Calculated properties

r2SCAN on HSE06 geometries predicts that Cd on Ge's site in diamond-cubic Ge (Fd-3m) (at the measured lattice, charge 0, spin 1, about C3v symmetry, nucleus: Ge with 4 Ge at 2.44 to 2.46 Å, 2.44 Å from the atom with the most spin, mean of 6 alike) (remark: probably depends on the cell's size; sensitive to the k-mesh) has a spin-up minus spin-down electron count in the atom's Voronoi cell of 0.032 electrons. rev-vdW-DF2 gives the reaction iPr-amd* → CH3CH(CH3)NC(CH3)N* + CH3CHCH3* on Al/Cu-terminated θ-CuAl2(101) (iPr-amd: N,N'-diisopropylacetamidinate) a N-C bond length in the transition state (breaking bond) of 2.51 Å, a magnitude of the imaginary frequency at the transition state in the rigid-slab approximation of 205 cm⁻¹, a transition-state net Bader charge of the adsorbate of -1.37 e and a ZPE(TS) − ZPE(reactant state) of -0.15 eV. r2SCAN on r2SCAN+rVV10 geometries gives a surface O atom (bonded to 2 H and Zn; donating an H bond to O; 0.6 Å above the adsorbate-free surface's top heavy atom) beside reacted TaCl5 (split into Cl4Ta (on O and Zn) and Cl (on Zn)) on hydroxylated (0001) surface of wurtzite ZnO with 5.6 bridging OH groups per nm² (coverage 0.92 per nm²) (remark: the slab has an unscreened polarization field; other products may be lower) a ground-state Bader charge of O of -1.28 e and a net Bader charge of the core-ionized oxygen atom, core-hole charge included of -0.87 e. transition-state theory on RPBE predicts that an individual Pt adatom on Co(0001) at +3% (tensile) in-plane biaxial strain (remark: not checked against measurements) has a rate constant k_hop(25 °C) per path, easiest direction of 3.2e+09 s⁻¹, a rate constant k_hop(100 °C) per path, easiest direction of 1.1e+10 s⁻¹ and a rate constant k_hop(250 °C) per path, easiest direction of 4.7e+10 s⁻¹. r2SCAN+rVV10 on rev-vdW-DF2 geometries gives an ordered monolayer of the thiol C12H23F3S (R-SH → RS* + ½ H2, R = 12,12,12-trifluorododecyl) on bare (111)-oriented aluminum surface (4.84 molecules per nm², 1 per cell) (remark: not checked against measurements) a bare-surface work function Φ0 of 4.21 eV. RPBE at r2SCAN's lattice gives the K_Sn–H_i pair in alpha-tin monoxide (charge 0, C1 but nearly Cs symmetry) (remark: the structure may be metastable in r2SCAN) a H–O bond length at the defect of 0.988 Å. r2SCAN gives an O atom (bonded to 1 Ga and 2 Zn; 2.97 Å from the defect) at interstitial H (charge +1; as a hydroxyl; nearest metals Zn at 2.4 Å, Zn at 2.5 Å, Zn at 2.5 Å, Ga at 3.0 Å and Zn at 3.0 Å) in amorphous Ga-Zn-O with Ga:Zn = 1:1 (remark: such values missed their lab check; a learned potential made the glass) a nuclear quadrupole coupling constant C_Q of ¹⁷O of 4.70 MHz and a η (EFG) of 0.43. PBEsol predicts that Sn_3 supported on the 0.5 ML (2×1) phase of O chemisorbed in the threefold hollows of Mo(110) (unreacted with the surface) (remark: the same calculation in r2SCAN+rVV10 missed its lab check) has an energy of the heaped or upright form relative to the flat-lying form of 0.80 eV. r2SCAN gives interstitial vanadium diffusion in CoSi2 (cobalt disilicide) (Fm-3m) a Q_Bader(V), lowest-energy state of 0.98 e, a magnetic moment of V in the lowest-energy state of 0 μ_B, a relaxation volume in the lowest-energy state of 8.5 Å^3, a shortest V–Si interatomic distance in the most stable configuration of 2.44 Å and a shortest V–Co interatomic distance in the most stable configuration of 2.62 Å. HSE06 (partly with r2SCAN force constants) + T-matrix and Boltzmann transport gives a B atom occupying a Zn lattice site in ZnTe (F4̄3m, cubic) (charge +1, no free-carrier scattering, 1e20 defects/cm³) (remark: the same calculation in r2SCAN missed its lab check on dopants that give free carriers; the defect's scattering is probably a little low) a mean phonon relaxation rate due to defect scattering at 0.5 THz of 0.065 ns⁻¹, a mean phonon relaxation rate due to defect scattering at 1 THz of 2.1 ns⁻¹, a mean phonon relaxation rate due to defect scattering at 1.5 THz of 22 ns⁻¹ and a mean phonon relaxation rate due to defect scattering at 2 THz of 59 ns⁻¹. r2SCAN molecular dynamics gives one impact of a neutral 50 eV Ar atom on free sheet of graphene (incident along the normal, on a line that passes 0.76 Å from C at the top and 0.86 Å from C at the top, slab at 0 K, depths below the host's highest atom, negative above it) (remark: one trajectory, not a mean) an instantaneous separation r between the projectile and its nearest neighbour at 0.8 fs of 3.41 Å, an instantaneous separation r between the projectile and its nearest neighbour at 5 fs of 2.78 Å, an instantaneous separation r between the projectile and its nearest neighbour at 9.2 fs of 2.17 Å, an instantaneous separation r between the projectile and its nearest neighbour at 13.7 fs of 1.66 Å, an instantaneous separation r between the projectile and its nearest neighbour at 18 fs of 1.43 Å and an instantaneous separation r between the projectile and its nearest neighbour at 19.3 fs of 1.42 Å. r2SCAN gives an ordered alloy with B substituting for 1 of 8 In atoms in InP (indium phosphide) (F-43m) (neutral In7BP8 cell of symmetry F-43m, in tension along [111], other stresses relaxed) (remark: the structure may change to another form before the highest stress) a min. B-P distance at max. stress (neighbors defined at zero strain) of 1.99 Å, a longest B-P distance at maximum stress among pairs that are neighbours in the undeformed lattice of 4.15 Å, a min. In-P distance at max. stress (neighbors defined at zero strain) of 2.46 Å and a longest In-P distance at maximum stress among pairs that are neighbours in the undeformed lattice of 3.03 Å.